According to DFT-PBEsol, a (010)-oriented film of NbW (t_film ≈ 11 Å, surface ∥ parent {100}_cubic, outermost W → Re) has a density of states within about 0.2 eV of the Fermi level of 0.934 states/eV per atom.

According to DFT (LDA), TiIrO₄(110) (I4₁md, tetragonal) (6.9 Å thick layer) has a density of states within about 0.2 eV of the Fermi level of 0.635 states/eV per atom.

At the hybrid DFT (HSE06) level, a (100) film of YIn6 (about 10 Å thick) (remark: doubtful) shows a density of states within about 0.2 eV of the Fermi level of 0.383 states/eV per atom.

At the DFT (r2SCAN) level, the (10-10) surface of YNi2Ga (R-3m) (11.8 Å film) shows a density of states within about 0.2 eV of the Fermi level of 0.597 states/eV per atom.

According to DFT-PBEsol, Fe₂Co₃Ni₄(100) (C2/m, monoclinic) (10.0 Å thick layer) has a density of states within about 0.2 eV of the Fermi level of 1.094 states/eV per atom, a spin polarisation near the Fermi level of -69.67 % and a largest spin moment on one atom of 2.644 μB.

At the WC level, Y₃Zn₂Ga(110) (P4/mmm, tetragonal) (9.9 Å thick layer) shows a density of states within about 0.2 eV of the Fermi level of 1.043 states/eV per atom.

At the hybrid DFT (HSE06) level, PdTe(112̄0) (R3m, rhombohedral) (5.5 Å thick layer) shows a density of states within about 0.2 eV of the Fermi level of 0.287 states/eV per atom.

At the hybrid DFT (HSE06) level, Pd₇SnP₂ (Fmmm, orthorhombic) shows a density of states within about 0.2 eV of the Fermi level of 0.371 states/eV per atom.

According to MGGAC, PdSbF₆(001) (Fm3̄m, cubic) (8.3 Å thick layer) has a density of states within about 0.2 eV of the Fermi level of 0.620 states/eV per atom.

According to DFT (r2SCAN), Ti₂CrZn(110) (P4/mmm, tetragonal) (8.7 Å thick layer) has a density of states within about 0.2 eV of the Fermi level of 1.270 states/eV per atom.

According to HISS, Pd₂Au₅Ag₂ (C2/m, monoclinic) has a density of states within about 0.2 eV of the Fermi level of 0.242 states/eV per atom.

According to DFT (r2SCAN), CaAg₂Ga₂(100) (P4/nmm, tetragonal) (8.6 Å thick layer) (remark: doubtful) has a density of states within about 0.2 eV of the Fermi level of 0.494 states/eV per atom.

According to DFT-PBEsol, MnFe₃PtNi₃ (P4mm, tetragonal) has a density of states within about 0.2 eV of the Fermi level of 0.797 states/eV per atom, a spin polarisation near the Fermi level of -33.02 %, a shear modulus (Hill average) of 96.19 GPa, a Young's modulus (Hill average) of 248.3 GPa, an elastic constant C11 of 353.2 GPa and an elastic constant C12 of 60.18 GPa.

At the DFT-PBEsol level, the (110) surface of VNbO4 (C2/m) (11.0 Å film) shows a density of states within about 0.2 eV of the Fermi level of 0.482 states/eV per atom, a spin polarisation near the Fermi level of 97.56 % and a largest spin moment on one atom of 1.432 μB.

At the mBEEF level, MnIr₂Al₃(101) (P4/mmm, tetragonal) (11.2 Å thick layer) shows a density of states within about 0.2 eV of the Fermi level of 0.381 states/eV per atom, a spin polarisation near the Fermi level of -24.26 % and a largest spin moment on one atom of 3.815 μB.

At the HISS level, a (010)-oriented film of CaAgGe₂ (~8 Å thick, indexed on the ordered crystal's axes, outermost Ag replaced by Cu) shows a density of states within about 0.2 eV of the Fermi level of 0.422 states/eV per atom.

According to r2SCAN+SOC, the (100) surface of Ti2Bi (I4/mmm) (6.1 Å film) has a density of states within about 0.2 eV of the Fermi level of 1.442 states/eV per atom.

At the hybrid DFT (HSE06) level, a (010) film of MgZrNi2 (about 10 Å thick (on the ordered crystal's own axes), with Cd for the outermost Mg) shows a density of states within about 0.2 eV of the Fermi level of 0.553 states/eV per atom.

At the hybrid DFT (HSE06) level, the (110) surface of V4Mo5 (C2/m) (3.7 Å film) shows a density of states within about 0.2 eV of the Fermi level of 0.704 states/eV per atom.

At the hybrid DFT (HSE06) level, Zr₃PtPd₂Al₃(101̄0) (P6̄2m, hexagonal) (17.9 Å thick layer) shows a density of states within about 0.2 eV of the Fermi level of 0.488 states/eV per atom.

At the TASK level, AuAl (P4/nmm, tetragonal) shows a density of states within about 0.2 eV of the Fermi level of 0.234 states/eV per atom and a mean Fermi velocity of 9.063 10⁵ m/s.

According to hybrid DFT (HSE06), MgPd₂Cu(110) (Fm3̄m, cubic) (8.6 Å thick layer) has a density of states within about 0.2 eV of the Fermi level of 0.184 states/eV per atom.

According to r2SCAN+SOC, the (001) surface of Sr4IrPd (C2/c) (6.4 Å film) has a density of states within about 0.2 eV of the Fermi level of 0.740 states/eV per atom.

According to DFT (LDA), Co₄Ni₅(100) (I4/mmm, tetragonal) (3.7 Å thick layer) has a density of states within about 0.2 eV of the Fermi level of 1.529 states/eV per atom, a spin polarisation near the Fermi level of -75.23 % and a largest spin moment on one atom of 1.887 μB.